| Compound | Symmetry | Case | Functional | Remark | Result |
|---|---|---|---|---|---|
| zinc-blende gallium(III) arsenide | - | oxygen at the arsenic position adjacent to the hydrogen interstitial, total spin moment of 1 μB in the +1 charge state and 0 μB in the 0 charge state, with a metastable structure in the 0 charge state | r2SCAN meta-GGA | one charge is never the lowest (negative U); it has rearranged away from the named sites | generalised configuration coordinate offset ΔQ between the +1 and 0 charge states 9.66 amu^½ Å; maximum ionic displacement between the +1 and 0 charge states 0.75 Å |
| 4H-SiC | P63mc | Mg on Si's site next to P on C's site, on the quasi-cubic site of C and the quasi-cubic site of Si, net spin 3 μB at charge +2 and 2 μB at charge +1 | r2SCAN meta-GGA | the spin is unsure; one charge would lose its carrier to a band | generalised configuration coordinate offset ΔQ between the +2 and +1 charge states 0.79 amu^½ Å; maximum ionic displacement between the +2 and +1 charge states 0.07 Å |
| V_As near the interface of coherently strained Al<sub>0.25</sub>Ga<sub>0.75</sub>As on GaAs(001) | - | 7.8 Å deep in Al<sub>0.25</sub>Ga<sub>0.75</sub>As from interface 2, site coordinated by 1 Al and 3 Ga | HSE06 hybrid DFT | one site in one model; one charge is only metastable; this method missed its lab check | mass-weighted structural difference between the equilibrium geometries in charge states +3 and +1 13.1 amu^½ Å |
| zircon (ZrSiO<sub>4</sub>) | - | oxygen vacancy defect, total spin moment of 0 μB in the +2 charge state and 1 μB in the +1 charge state | HSE06 hybrid DFT | one charge is never the lowest (negative U) | generalised configuration coordinate offset ΔQ between the +2 and +1 charge states 6.52 amu^½ Å; maximum ionic displacement between the +2 and +1 charge states 0.85 Å |